{"compound": "a-In-Zn-O (cation ratio In:Zn = 1:2)", "system": "O atom (bonded to 4 Zn at 1.96 to 2.05 Å), pristine, quenched model 1", "method": "r2SCAN", "remark": "such values missed their lab check; a learned potential made the glass", "quadrupole coupling C_Q of ¹⁷O [MHz]": 1.94, "field-gradient asymmetry η": 0.58}
{"compound": "ZnInGaO4", "space_group": "R3m", "system": "Co on Ga's site, ordered model, neutral, 2 unpaired electrons, averaged over directions", "method": "HSE06 (partly with r2SCAN force constants) + T-matrix and Boltzmann transport", "remark": "the same calculation in r2SCAN missed its lab check; leaves out scattering by the defect's spin or reorientation; the real, disordered material conducts heat much less well", "lattice thermal conductivity at 300 K (1e17 defects/cm³) [W/(m K)]": 25.4, "lattice thermal conductivity at 300 K (1e18 defects/cm³) [W/(m K)]": 25.4, "lattice thermal conductivity at 300 K (1e19 defects/cm³) [W/(m K)]": 25.4, "lattice thermal conductivity at 300 K (1e20 defects/cm³) [W/(m K)]": 25.0, "lattice thermal conductivity at 300 K (1e21 defects/cm³) [W/(m K)]": 22.4}
{"compound": "bcc wolfram", "system": "Ge–vacancy pair moving on the W sublattice, path: the lowest for long-range travel", "method": "PBEsol", "migration barrier [eV]": 2.05}
{"compound": "amorphous multicomponent oxide with In, Ga and Zn cations in a mole ratio of 3:1:1", "system": "O atom (neighbours Ga at 1.82 Å (which has 5 O), In at 2.04 Å (5 O), In at 2.12 Å (6 O); 2.85 Å from the defect) at interstitial H (charge -1; as H on metal; nearest metals In at 2.0 Å, In at 2.0 Å, In at 2.8 Å, In at 2.9 Å and In at 3.0 Å)", "method": "r2SCAN", "remark": "such values missed their lab check; a learned potential made the glass; usually not the lowest form at this charge; includes a lasting rearrangement of the glass; the sign means little, as η is near 1", "quadrupole coupling C_Q of ¹⁷O [MHz]": 4.59, "field-gradient asymmetry η": 0.91}
{"compound": "(010) 180° domain wall in orthorhombic Pca21 Hf0.944Ti0.056O2", "system": "wall type with unswitched tetragonal distortion and zero relative shift of the polar layers, one random distribution of the cations, 216 sites in the model", "method": "LDA on r2SCAN+rVV10 geometries", "remark": "not checked against measurements", "wall energy [mJ/m²]": 402, "mean barrier for the wall to move one step, held flat (with oxygen staying in its cation tetrahedron) [mJ/m²]": 66}
{"compound": "Mo(110) (clean) vs. a-SiO2 (4.1 OH nm⁻²)", "system": "initial uptake of bis(cyclopentadienyl)dihydridomolybdenum after the inhibitor bis(dimethylamino)dimethylsilane (100 Pa; a layer with a one-molecule gap in each cell wherever it stays), precursor pressure of 10 Pa", "method": "transition-state theory on r2SCAN+rVV10 (no better than guessing on published processes)", "remark": "this method missed its lab check on sticking probabilities; first steps on ideal surfaces, not a film's selectivity; one patch of a glass that a learned potential made; the slab has a lower form; this approach missed its lab check on selectivity; uptake on Mo(110) may be too high; uptake on SiO2 is rough", "log10 of the uptake rate on Mo(110) over that on SiO2 (150 °C)": 27.8, "log10 of the uptake rate on Mo(110) over that on SiO2 (250 °C)": 23.3, "log10 of the uptake rate on Mo(110) over that on SiO2 (350 °C)": 20.2}
{"compound": "CoAl/ZrO2/CoAl capacitor (polar Pca2_1 (001) film, (110) electrodes, short-circuited)", "system": "ferroelectric thickness 8 cation layers, mismatch strain applied to CsCl-type CoAl, abrupt junctions, one domain, P referred to centrosymmetric cubic fluorite, layer 1 next to the electrode that P points away from", "method": "r2SCAN+rVV10", "remark": "not checked against measurements; the electrode is strained by up to 6.5%", "density of states at the Fermi level in cation plane 7 [per eV per cation]": 0.0034, "density of states at the Fermi level in cation plane 8 [per eV per cation]": 0.060}
{"compound": "wurtzite GaN with Mg on 16.7% of the cation sites and Zr on 16.7% of the cation sites", "system": "(0001) film at 0% biaxial strain, one quasi-random Ga32Mg8Zr8N48 cell, single domain", "method": "r2SCAN+rVV10", "remark": "this method missed its lab check", "piezoelectric constant d33,f of a clamped film (along its normal) [pm/V]": 7.48}
{"compound": "amorphous multicomponent oxide with In, Ga and Zn cations in a mole ratio of 1:1:2", "system": "O atom (bonded to 2 Ga and 1 Zn at 1.84 to 2.04 Å), pristine, quenched model 3", "method": "r2SCAN with semicore states", "remark": "such values missed their lab check; a learned potential made the glass", "quadrupole coupling C_Q of ¹⁷O [MHz]": 5.02}
{"compound": "CaPt2Ge2", "space_group": "P4/nmm, No. 129", "method": "r2SCAN", "remark": "not checked against measurements; the lattice has imaginary phonons at 295 K in one or more functionals", "share of the projected density of states at the Fermi level (Ge s orbitals) [%]": 5, "share of the projected density of states at the Fermi level (Ge p orbitals) [%]": 43}
{"compound": "wurtzite Al0.75Sc0.25N with Y on 16.7% of the cation sites", "system": "(0001) film at -2% biaxial strain, one quasi-random Al28Sc12Y8N48 cell, lowest unconstrained path found for polarization reversal in 48 formula units", "method": "r2SCAN", "remark": "not checked against measurements", "switching barrier [meV per formula unit]": 47.8}
{"compound": "tetragonal (P42/nmc) phase of ZrO2 doped with Sr on 9.38% of cation sites, with 4.69% of the O sites vacant for charge compensation", "system": "fully relaxed, single Zr29Sr3O61 SQS", "method": "r2SCAN+rVV10", "remark": "not checked against measurements; the tetragonal cell is distorted, and is tetragonal only on average; the cell is held, and may deform if free; nearer to cubic than to tetragonal", "mean optical permittivity": 4.90}
{"compound": "SiCl3N(CH3)2* dissociation into N(CH3)2* and SiCl3* on the Ni/Si-terminated NiSi(111) surface", "method": "harmonic transition-state theory on RPBE//rev-vdW-DF2", "remark": "only an estimate, as no saddle converged; further bonds break past the saddle; the reactant is unbound in this method, so this means little", "log10 of the forward rate constant in s⁻¹ (200 °C)": 3.7, "log10 of the forward rate constant in s⁻¹ (300 °C)": 5.3, "log10 of the forward rate constant in s⁻¹ (400 °C)": 6.5}
{"compound": "Al(CH3)F_ads → Al(CH3)_ads + F_ads on aluminum-terminated Al3Ti(110)", "method": "rev-vdW-DF2", "remark": "this method missed its lab check", "activation barrier from the adsorbed reactant [eV]": 0.51}
{"compound": "HfSiO4 (amorphous)", "system": "reaction Hf-O + NH3 → Hf-NH2 + H-O of one molecule with one Hf-O bond, one representative bond, d(Hf–O) = 2.16 Å, forming ∠Hf–O–Hf = 90° and 147°, attacked Hf bound to 7 O, leaving O to 3 Hf", "method": "r2SCAN on r2SCAN+rVV10 geometries", "remark": "barely checked against measurements; a learned potential made the glass; other bonds change too; probably about 0.2 eV too low, to judge by coupled cluster on molecules; the search is unsure in glasses with a metal; includes the molecule's move from another atom, where it may react more easily; the attacked bond doesn't fully break", "activation barrier (from the molecule's lowest state beside the bond) [eV]": 2.11}
{"compound": "bare Ru(0001)", "system": "bis(2,4-dimethylpentadienyl)ruthenium adsorbed on a full inhibitor layer of acetic acid (bound by AcOH → C2H3O2* + ½ H2; 7.6 per nm²), 1.57 nm² cell", "method": "transition-state theory on optB88-vdW//r2SCAN+rVV10", "remark": "not checked against measurements; with estimated vibrations", "log10 of the rate constant of molecular desorption in s⁻¹ (150 °C)": 12.3}
{"compound": "gaseous BCl2(NMe3)", "system": "name: dichloro(trimethylamine)boron", "method": "PBE0-D3(BJ)//ωB97X-D3(BJ)", "remark": "not checked against measurements", "vertical ionization energy [eV]": 6.41, "adiabatic ionization energy [eV]": 5.24, "adiabatic electron affinity (the anion is in loosely held pieces) [eV]": -0.06, "anion vertical detachment energy (the anion is in loosely held pieces) [eV]": 2.16}
{"compound": "the reaction CH2CHCHCH* → CHCHCHCH* + H* on Si-terminated C54-TiSi2(111)", "method": "harmonic transition-state theory on optB88-vdW//rev-vdW-DF2", "remark": "the same calculation in rev-vdW-DF2 missed its lab check on barriers; the surface itself rearranges", "log10 of the forward rate constant in s⁻¹ (200 °C)": 3.3, "log10 of the forward rate constant in s⁻¹ (300 °C)": 5.0, "log10 of the forward rate constant in s⁻¹ (400 °C)": 6.3, "log10 of the backward rate constant in s⁻¹ (300 °C, per site at unit coverages)": 5.4}
{"compound": "zinc-blende indium monophosphide", "space_group": "F-43m, No. 216", "system": "Co dopant on an In site", "method": "DD-RSH-CAM", "remark": "a further charge may be stable; this method missed its lab check", "highest stable charge [e]": 0.00, "lowest stable charge [e]": -1}
{"compound": "hydroxylated monoclinic HfO2(-111) surface (2.3 terminal OH/nm², 2.3 bridging OH/nm²)", "system": "C atom (in C6H18N3Zr; bonded to 3 H and N; one of 6 alike) of reacted Zr(NMe2)4 (split into C6H18N3Zr (on Hf and O) and C2H7N (with H from the slab, with no bond to the surface)), coverage = 0.76/nm2", "method": "r2SCAN on r2SCAN+rVV10 geometries", "remark": "other products may be lower", "Bader charge of C (ground state) [e]": 0.45, "Bader charge of C (with the core hole, counting its charge) [e]": -0.73, "adsorbate's gain of Bader electrons with the core hole (which overstates the charge transfer)": 0.19, "range of the initial-state C 1s shifts over the like atoms (highest less lowest) [eV]": 0.25}
{"compound": "YAl3N4", "space_group": "Cm, No. 8", "system": "W dopant on an Al site, ordered-alloy cell, site 2a, N coordination number 4, mean interatomic distance to these N atoms 1.96 Å", "method": "HSE06", "highest stable charge [e]": 3, "lowest stable charge [e]": -1}
{"compound": "SiO2/Si3N4 interface model 2", "system": "N atom (bonded to 3 Si at 1.73 to 1.78 Å; 6.6 Å into the amorphous Si3N4 from the interface) in a stack", "method": "HSE06 ΔSCF", "remark": "atoms' shifts narrowly missed their lab check; one small model of the interface", "core-level N 1s binding-energy shift (relative to the mean line inside the amorphous Si3N4) [eV]": -0.28}
{"compound": "Co substituting for Si at the Σ11 (113)[1-10] symmetric tilt grain boundary in fluorite CoSi2", "system": "one antisite atom per 0.94 nm²", "method": "PBEsol", "remark": "not checked against measurements; the fracture surfaces are metastable", "Rice-Wang change in the work of separation per antisite atom (negative if embrittling) (antisite atom at its most stable site on either fracture surface) [eV]": -0.54}
{"compound": "wz-GaN with a cation-site Lu concentration of 16.7%", "system": "0 GPa, one Ga40Lu8N48 quasirandom supercell, spatially uniform +P to −P switching through P6_3/mmc", "method": "r2SCAN+rVV10", "mean travel of the anions relative to the cations [Å]": 1.242, "effective charge of an anion over its travel [e]": -2.99}